First-principles data

loss of one I atom from adsorbed CH3CH2I to the Ru(0001) surface, leaving C2H5* and I*, at a fluorine precoverage of 11.8 atoms per nm², 1.02 nm² cell | r²SCAN+rVV10//rev-vdW-DF2 (remark: the same calculation in rev-vdW-DF2 missed its lab check on clean surfaces' barriers; the layer rearranges into a higher form than its reference, and a lower one may exist; the barrier may be far too high, as the path may not begin at the reactant's lowest pose; only an estimate, as no saddle converged) | reverse activation barrier from the separately adsorbed products 1.66 eV
HfO2/SiO2/Si0.75Ge0.25(001) (channel strained to Si), O atom (bonded to 2 Si at 1.64 Å with an angle of 138°; 2.5 Å from the defect's centre; 0.1 Å into the Si0.75Ge0.25 from the Si0.75Ge0.25/SiO2 interface at the channel's lower face) at interstitial H (charge 0; spin moment 1 μB; 1.4 Å into the amorphous SiO2 from the Si0.75Ge0.25/SiO2 interface at the channel's lower face) in a stack | r²SCAN ΔSCF on HSE06 geometries (remark: atoms' shifts narrowly missed their lab check; one small model of the interface; the alloy is an ordered stand-in; the mean of any spin-split line; includes this model's interface dipole) | shift in the oxygen 1s binding energy from its average in the interior of the amorphous SiO2 on the channel's upper face in the structure without the defect -1.15 eV
amorphous 1:4:1 indium-gallium-zinc oxide, O atom (bonded to 1 In, 1 Ga and 1 Zn at 1.88 to 2.04 Å), defect-free, quenched sample 8 | HSE06 on r²SCAN geometries (remark: such values missed their lab check; a learned potential made the glass) | C_Q (e²qQ/h) of ¹⁷O 5.42 MHz
a shorted capacitor of tetragonal (P42/nmc) HfO2 (100) between Rh(110) electrodes, 8 cation planes thick, clamped to the polar phase's lattice, pseudocubic indices, fourfold axis in the plane along the polar phase's long axis, fcc Rh strained to fit the film, abrupt single-domain model, planes counted from an interface, mean of both sides | r²SCAN+rVV10 (remark: not checked against measurements) | average cation Bader charge in cation layer 1 2.52 e | average cation Bader charge in cation layer 2 2.65 e | average cation Bader charge in cation layer 3 2.66 e | average cation Bader charge in cation layer 4 2.66 e
amorphous 4:1:1 indium-gallium-zinc oxide, O atom (bonded to 2 In and 1 Ga; to 3 In and 1 Ga without the defect; 3.33 Å from the defect) at an O vacancy with one H 4.1 Å away (charge -1; as H on metal; the missing O was bonded to 3 In and 1 Ga; the metals nearest to the vacant site are In at 1.6 Å, In at 1.7 Å, In at 2.5 Å, In at 3.3 Å and In at 3.4 Å) | DFT (r2SCAN) (remark: such values missed their lab check; a learned potential made the glass; it may ionize in a larger cell; metals trap two of the electrons, and in HSE06 such forms are almost never as stable as charge +1) | C_Q (e²qQ/h) of ¹⁷O -2.90 MHz | η (EFG) 0.66
CdTe, Ti-for-Cd substitution, net spin 1 μB at charge +1 and 2 μB at charge 0 | DD-r²SCAN | donor level (1+/0) above E_v 0.80 eV | donor level (1+/0) below E_c 1.00 eV
(101)-oriented alpha-cristobalite SiO2 with 4.9 Q3 Si-OH surface sites per nm², band of the O-H stretch of weakly hydrogen-bonded OH bonded to Si (the higher in wavenumber of 2 such; 3 modes per cell) at the reacting site before the step O-H* + HfCl4 → O-HfCl3* + HCl, 1.6 nm² cell | DFT (PBEsol) (remark: not checked against measurements) | infrared intensity per cell for polarization perpendicular to the surface 4.5 km/mol
bare α-Al2O3(0001), reaction Zr(NEtMe)4 → Zr(NEtMe)3* + NEtMe* (dissociative adsorption), 1.37 nm² cell | HSE06-D3(BJ)//r²SCAN+rVV10 (remark: not checked against measurements) | E_ads before reaction (negative = bound) -6.81 eV | reaction energy ΔE_r with respect to the isolated reactants -6.15 eV | reaction energy from infinitely separated reactants to the product, best site found -6.79 eV
O interstitial near the amorphous Al2O3/amorphous In3GaZn2O8 interface, 2.3 Å into the amorphous Al2O3 from interface 1, bonded to 2 O at charge +2, bonded to 1 Al + 1 In + 1 Zn at charge -2, Fermi level at the VBM of amorphous In3GaZn2O8, against O2 molecules | DFT (r2SCAN) (remark: one site in one model; not converged with the cell's size; its depth differs with its charge; not checked against measurements) | E_f (q = +2) 1.35 eV
gas-phase abstraction Ir(MeCp)(chd) + O → Ir(cyclo[CH2CHCHCHCHCH])(MeCp) + OH, chd: 1,3-cyclohexadiene | ωB97X-D3(BJ) | Ir Hirshfeld charge (first product) 0.15 e | O-H distance (new bond, second product) 0.98 Å | O–H Mayer bond order in the second product (new bond) 0.99 | net charge on O in the second product from Hirshfeld population analysis -0.17 e
rutile SnO2 (P42/mnm), Ni on Sn's site, net spin 1 μB at charge +1 and 0 μB at charge 0 | HSE06 + one-dimensional multiphonon theory (remark: other routes probably dominate; such values missed their lab check badly, and real capture can be far faster) | σ_n(T = 300 K) for direct multiphonon capture of an electron at a defect of charge +1 8.9e-24 cm² | σ_n(T = 450 K) for direct multiphonon capture of an electron at a defect of charge +1 7.2e-23 cm² | nonradiative electron capture coefficient at 300 K, direct multiphonon emission, for a center initially in charge state +1 2.2e-16 cm³/s | thermal activation energy of σ_n near 300 K, electron capture at q = +1 0.12 eV
m-HfO2, Cu–Si defect pair (Cu_i–Si_Hf), charge 0, C1 symmetry | DFT (r2SCAN) | mean separation of the defect's silicon atom from 3 neighbouring oxygen atoms 1.650 Å | total spin magnetic moment 1 Bohr magnetons
am-Ga2O3, Ga atom (neighbours O at 1.87, 1.92, 1.94 and 2.09 Å; H at 1.78 Å; nearest metal Ga at 2.91 Å; 1.78 Å from the defect) at an O vacancy holding one H (charge +1; as H on metal; the missing O was bonded to 3 Ga; nearest metals Ga at 1.8 Å, Ga at 2.2 Å, Ga at 2.3 Å, Ga at 3.1 Å and Ga at 3.6 Å) | HSE06 on r²SCAN geometries (remark: such values missed their lab check; a learned potential made the glass) | ⁷¹Ga quadrupole coupling C_Q (eQV_zz/h) -16.1 MHz | η (EFG) 0.40
I transfer to the surface (SiH2I2* → SiH2I* + I*) on the Si-terminated C54-TiSi2(111) slab with a preadsorbed Si adlayer of 8.8 atoms nm⁻², 1.36 nm² cell | r²SCAN+rVV10//rev-vdW-DF2 (remark: not checked against measurements) | surface reaction energy ΔE, each adsorbate in its own cell -0.78 eV
InP, O–C defect pair (O_P–C_P), charge 0, atom: In with 1 C at 2.18 Å and 2 P at 2.55 to 2.56 Å, 2.2 Å from the defect | DFT (r2SCAN) | In Bader charge q (ground state) 0.88 e | shift in the QTAIM atomic charge of In from its value in the defect-free crystal 0.06 e
AbbA CbbC In2SSe homobilayer of GaSe-type layers, sequence S-In-In-Se / Se-In-In-S from the bottom up, sites lettered from the bottom, anions in capitals | r²SCAN+rVV10 (remark: not checked against measurements) | relative stacking energy (reference: AbbA BaaB) 3.28 meV per unit cell | interlayer distance between facing atomic planes 3.148 Å | ω_shear (rigid layers) 12.7 cm⁻¹ | rigid-layer compressional mode frequency 22.9 cm⁻¹
InAl3P4 (P-43m, no. 215), Co-for-Al substitution, an ordered alloy | hybrid DFT (HSE06) (remark: this method missed its lab check on levels) | ZPL energy for electron capture by the 0 charge state 2.03 eV | reorganisation energy λ for electron capture by a centre of charge 0 0.18 eV | avg. phonon energy (e⁻ capture at q = 0) 35 meV | lower bound on the Huang–Rhys factor S for electron capture in charge state 0 5.1 | classical barrier for nonradiative electron capture in the 0 charge state 4.80 eV | PL peak position for radiative electron capture by the 0 charge state 1.85 eV
monoclinic ZrO2, N–Ge defect pair (N_O–Ge_Zr), charge 0, spin 1/2, on the O site with 3 Zr at a mean 2.09 Å, about C1 symmetry, nucleus: O with 1 Ge at 2.00 Å and 3 Zr at 2.18 to 2.34 Å, 2.9 Å from the atom with the most spin | r²SCAN on HSE06 geometries (remark: this charge is never the stable one; in a test radical the isotropic part was over 25% off the all-electron value) | Fermi contact hyperfine coupling a_iso of ¹⁷O -3.78 MHz | anisotropic ¹⁷O hyperfine coupling constant b (A∥ = a + 2b) -3.08 MHz
lone iridium adatom at a B step on Ir(111) whose edge has cobalt in every second site | transition-state theory on RPBE with PBEsol's prefactor (remark: the same calculation in r2SCAN+rVV10 missed its lab check on barriers; the adatom is metastable, as it's lower once it enters or rearranges the surface; the added element's arrangement is assumed) | terrace diffusion hop rate per path at 25 °C 2.1e+06 s⁻¹ | terrace diffusion hop rate per path at 100 °C 3.5e+07 s⁻¹ | terrace diffusion hop rate per path at 250 °C 8.8e+08 s⁻¹ | terrace diffusion hop rate per path at 400 °C 5.2e+09 s⁻¹
otherwise bare Ge(001)-(2×1), reaction AlCl2* → AlCl* + Cl* (decomposition of an adsorbed fragment; the group's Cl moves to a surface Ge atom that is bonded to its site, and its Al atom bonds to a surface Ge atom that is two bonds from its site) at neighbouring atoms of two dimers in one row (Ge-AlCl2 and Ge-Cl), 2.56 nm² cell | transition-state theory on RPBE//r²SCAN+rVV10 (remark: r2SCAN+rVV10 missed its lab check on barriers; a higher saddle may lie on the way; a state with two lone dangling bonds may have a lower, spin-polarized form; the surface rearranged as it relaxed) | log10 k (k in s⁻¹) at 300 °C 1.2 | log10 k (k in s⁻¹) at 400 °C 2.9 | log10 k (k in s⁻¹) at 500 °C 4.1
silicon dangling bond back-bonded to three N atoms with an S atom added, near the interface of SiO2 on Si3N4, 6.8 Å into the amorphous Si3N4 from interface 1 | HISS (remark: one site in one model; a nearby site is lower; a lower state of another sort isn't counted; the site was built around H, so may be tight; a lower structure may be missing; the passivant also bonds to other atoms; its rebonding leaves an atom further out short of a bond; not checked against measurements) | E_b(S) at constant q = 0 (vs. free S atom, E_b > 0 means bound) 3.12 eV
CaSi (Cmcm, no. 63), random substitution of calcium by silicon, 6.2 per 100 lattice sites, or 12% of the Ca sites, atoms at rest, averaged over directions | PBEsol + Kubo-Greenwood (remark: the true value may be far higher, owing to localization; the host has few or slow carriers, so it may be off severalfold; many defects may have changed form on relaxing) | residual electrical resistivity 263 uOhm cm | specific residual resistivity of the defects ρ_0/c 42 μΩ cm per % of sites
a-In-Ga-O (cation ratio In:Ga = 1:2), O atom (bonded to 1 In and 2 Ga; to 2 In and 2 Ga without the defect; 3.20 Å from the defect) at an O vacancy holding two H (charge 0; as two H on metals; the missing O was bonded to 2 In and 1 Ga; nearest metals Ga at 1.9 Å, Ga at 2.7 Å, In at 2.9 Å, Ga at 3.2 Å and In at 3.3 Å) | HSE06 on r²SCAN geometries (remark: such values missed their lab check; a learned potential made the glass) | C_Q (e²qQ/h) of ¹⁷O 4.32 MHz
a bilayer of H-MoSTe (Te-Mo-S from the bottom) on H-MoSTe (S-Mo-Te from the bottom) in AbA CbC stacking, sites lettered from the bottom, anions in capitals | rev-vdW-DF2 (remark: not checked against measurements) | absolute VBM position (referenced to the vacuum above) -6.113 eV | vacuum-aligned CBM (top-side vacuum reference) -5.152 eV